Calculated properties

1. TaMoN (P4/nmm), Li<sub>Ta</sub> center, 1 in 8: DFT-PBEsol electronic DOS in a window of about ±0.4 eV centered on the Fermi energy 0.348 states/eV per atom
2. IrRh<sub>6</sub>Co<sub>7</sub> (P3m1), Ru<sub>Co</sub> center (site 4 of 7), 14.3% Ru: PBEsol+SOC electronic DOS in a window of about ±0.4 eV centered on the Fermi energy 1.302 states/eV per atom, total magnetization of the cell 11.35 Bohr magnetons, maximum spin magnetic moment on a single atom 1.826 Bohr magnetons, maximum absolute local orbital moment 0.092 Bohr magnetons
3. CoCu (P3m1), Fe<sub>Co</sub> center (site 5 of 7), 14.3% Fe: v2-sregTM electronic DOS in a window of about ±0.4 eV centered on the Fermi energy 0.631 states/eV per atom, spin polarization near E<sub>F</sub> -48.11 %, total magnetization of the cell 12.63 Bohr magnetons, maximum spin magnetic moment on a single atom 2.473 Bohr magnetons
4. Ti<sub>6</sub>O<sub>2</sub>N (P4<sub>2</sub>/mnm): DFT-PBEsol electronic DOS in a window of about ±0.4 eV centered on the Fermi energy 0.593 states/eV per atom, highest Gamma-point phonon wavenumber of the calculated cell 643.3 cm⁻¹
5. CaZn<sub>2</sub>Ga<sub>3</sub> (P6/mmm): DFT-r2SCAN electronic DOS in a window of about ±0.4 eV centered on the Fermi energy 0.312 states/eV per atom
6. Ge<sub>2</sub>Si<sub>3</sub>C<sub>3</sub> (Pm), neutral Si<sub>Ge</sub> center (site 2 of 2), 32-atom cell: rev-vdW-DF2 electronic DOS in a window of about ±0.4 eV centered on the Fermi energy 0.148 states/eV per atom
7. V<sub>6</sub>CoRh (Pm-3): DFT-r2SCAN electronic DOS in a window of about ±0.4 eV centered on the Fermi energy 0.910 states/eV per atom
8. MoCuAl<sub>10</sub> (P-1), neutral Va<sub>Al</sub> center (next to 10 Al, 1 Cu and 1 Mo), 36-atom cell: HISS electronic DOS in a window of about ±0.4 eV centered on the Fermi energy 0.367 states/eV per atom
9. D019 WIr<sub>3</sub>, Ru<sub>W</sub> center, 1 in 6: DFT-PBEsol electronic DOS in a window of about ±0.4 eV centered on the Fermi energy 0.693 states/eV per atom
10. Ba2RuFeO6 (Fm-3m), N substituting for O, 1 in 24: DFT-r2SCAN (remark: not the ground state) electronic DOS in a window of about ±0.4 eV centered on the Fermi energy 0.141 states/eV per atom, spin polarization near E<sub>F</sub> -29.63 %, maximum spin magnetic moment on a single atom 3.961 Bohr magnetons
11. SrPtIn<sub>4</sub> (P2<sub>1</sub>/m): DFT-PBEsol electronic DOS in a window of about ±0.4 eV centered on the Fermi energy 0.369 states/eV per atom
12. BaIrNiSi<sub>2</sub> (I-4m2), Pt<sub>Ni</sub> center, 1 in 5: DFT-r2SCAN electronic DOS in a window of about ±0.4 eV centered on the Fermi energy 0.495 states/eV per atom